Calculated properties

C₃Sr₂(100) surface [Fdd2], terminated by SrC over C, from the bulk band edges; DFT-r2SCAN; ionization potential 2.43 eV
MnSc2SnO6 [R3], (10-14) surface, ending in O over 2 O, from the bulk band edges; DFT-HSE06; electron affinity 3.04 eV
Ag₃Sn(001) surface [I4/mmm], terminated by 2 Ag over AgSn; DFT-r2SCAN; work function 4.07 eV
Se₂Te(101̄7) surface [R3̄m], terminated by Se over Te; r2SCAN+rVV10; outer atoms move out from slab middle (Se) -0.07 Å